Calculated properties

magnesium telluride (MgTe) (R3m), under 0.5 GPa pressure by DFT-PBEsol → lowest optical-branch frequency at the BZ center (negative for an imaginary mode) 32.06 1/cm, direction-averaged lattice contribution to the thermal conductivity at room temperature 6.753 W m-1 K-1, 300 K lattice thermal conductivity (LTC) transverse to the c axis 6.764 W m-1 K-1, phonon thermal conductivity along the c-axis at room temperature 6.730 W m-1 K-1, average κL at room temperature (isotopically pure) 6.927 W m-1 K-1
Ca3GaO (Pm-3m), (001) biaxial strain, ε = -1.6% by DFT-r2SCAN → lowest optical-branch frequency at the BZ center (negative for an imaginary mode) 113.0 1/cm
MAX-phase CGaTa2, +2.4% uniaxial deformation along [1-100] by DFT-HSE06 → lowest optical-branch frequency at the BZ center (negative for an imaginary mode) 64.06 1/cm
AlGaNa2S4 (I-42m) by SevenNet-l3i5+D3(BJ) (machine-learned potential) → lowest optical-branch frequency at the BZ center (negative for an imaginary mode) 77.66 1/cm
AgBrCl (P2_1/m) by r²SCAN+D3(BJ) → lowest optical-branch frequency at the BZ center (negative for an imaginary mode) 29.57 1/cm
BaGeO (R-3m) by DFT-PBEsol → lowest optical-branch frequency at the BZ center (negative for an imaginary mode) 28.33 1/cm
AsF3 (Ama2) by rVV10 → lowest optical-branch frequency at the BZ center (negative for an imaginary mode) 45.55 1/cm
Ni3S (Cmcm), keeping the Pd3S lattice by DFT-r2SCAN → lowest optical-branch frequency at the BZ center (negative for an imaginary mode) -54.84 1/cm
AlAu2Cu9 (P-3m1) by MACE-MPA-0 (machine-learned potential) → lowest optical-branch frequency at the BZ center (negative for an imaginary mode) 62.76 1/cm
half-Heusler GeIrNb by MACE-MPA-0 (machine-learned potential) → lowest optical-branch frequency at the BZ center (negative for an imaginary mode) 155.4 1/cm
TiNbMoCu (F-43m), +1% biaxial strain in the (001) plane, other dimensions held by DFT-HSE06 → lowest optical-branch frequency at the BZ center (negative for an imaginary mode) 168.6 1/cm
ZrAuAl (P63/mmc), +1.5% uniaxial strain along [11-20] by DFT-HSE06 → lowest optical-branch frequency at the BZ center (negative for an imaginary mode) -117.5 1/cm
BrCa2Sb (R-3m) by DFT-PBEsol → lowest optical-branch frequency at the BZ center (negative for an imaginary mode) 52.81 1/cm
Ag2Au2SbSn (I4mm), keeping the Au2Cu2SnSb lattice by SevenNet-l3i5 (machine-learned potential) → lowest optical-branch frequency at the BZ center (negative for an imaginary mode) 48.34 1/cm
LuMgNO (Pmma) by DFT-r2SCAN → lowest optical-branch frequency at the BZ center (negative for an imaginary mode) 75.07 1/cm, orientationally averaged electronic relative permittivity εr,∞ 4.562, zero-frequency electronic refractive index (directional average) 2.136
AlAs4Ga2Y (I-42m) by PET-OMAD-S (machine-learned potential) → lowest optical-branch frequency at the BZ center (negative for an imaginary mode) 51.91 1/cm
TiNbRu3Ga (Amm2), +1.5% uniaxial strain along [001] by DFT-r2SCAN → lowest optical-branch frequency at the BZ center (negative for an imaginary mode) 123.1 1/cm
NbO12Rb4Ta3 (Im-3m), keeping the K4Ta3NbO12 lattice by DFT-PBEsol → lowest optical-branch frequency at the BZ center (negative for an imaginary mode) -74.52 1/cm, orientationally averaged electronic relative permittivity εr,∞ 5.910, zero-frequency electronic refractive index (directional average) 2.431, optical anisotropy Δn (ne − no) 0.000
Ag2Ga3 (P-3m1) by DFT-r2SCAN → lowest optical-branch frequency at the BZ center (negative for an imaginary mode) 39.96 1/cm
strontium hexafluoroplumbate (SrPbF6) (R-3m) by PBEsol+U → lowest optical-branch frequency at the BZ center (negative for an imaginary mode) -69.69 1/cm, orientationally averaged electronic relative permittivity εr,∞ 2.719, zero-frequency electronic refractive index (directional average) 1.649
Al2GaN5Sc2 (R3m) by DFT-PBEsol → lowest optical-branch frequency at the BZ center (negative for an imaginary mode) 112.7 1/cm, orientationally averaged electronic relative permittivity εr,∞ 8.338, zero-frequency electronic refractive index (directional average) 2.888
CeClTe (P4/nmm) by SevenNet-l3i5 (machine-learned potential) → lowest optical-branch frequency at the BZ center (negative for an imaginary mode) 46.42 1/cm
CoGeN2 (P63/mmc) by N12 → lowest optical-branch frequency at the BZ center (negative for an imaginary mode) 66.72 1/cm
As3GaIn3Sb (Pm) by PET-OMat-S (machine-learned potential) → lowest optical-branch frequency at the BZ center (negative for an imaginary mode) 32.72 1/cm
Ga2In2P3Sb (Amm2) by DFT-HSE06 → lowest optical-branch frequency at the BZ center (negative for an imaginary mode) 39.44 1/cm
CoMo2Nb3 (P4/mmm) by PET-OMat-S (machine-learned potential) → lowest optical-branch frequency at the BZ center (negative for an imaginary mode) 77.99 1/cm
KO2Rb (Imm2) by DFT-PBEsol → lowest optical-branch frequency at the BZ center (negative for an imaginary mode) 114.0 1/cm, direction-averaged lattice contribution to the thermal conductivity at room temperature 2.109 W m-1 K-1, average κL at room temperature (isotopically pure) 2.112 W m-1 K-1
HgHfF6 (Fm-3m) by PET-MAD-S 1.6 (machine-learned potential) → lowest optical-branch frequency at the BZ center (negative for an imaginary mode) -38.87 1/cm
CGe4Si (P3m1) by DFT-PBEsol → lowest optical-branch frequency at the BZ center (negative for an imaginary mode) 62.32 1/cm
TiHfZr2 (P4/mmm) by PET-OMat-S (machine-learned potential) → lowest optical-branch frequency at the BZ center (negative for an imaginary mode) 88.77 1/cm
InN3Sc2 (Immm), under 5 GPa pressure by DFT-PBEsol → lowest optical-branch frequency at the BZ center (negative for an imaginary mode) 142.6 1/cm, direction-averaged lattice contribution to the thermal conductivity at room temperature 16.92 W m-1 K-1, average κL at room temperature (isotopically pure) 16.94 W m-1 K-1
CdIn4P4Se (R3m), [1-100], [11-20] shear strain component = +1.2% by SevenNet-0 (machine-learned potential) → lowest optical-branch frequency at the BZ center (negative for an imaginary mode) 29.61 1/cm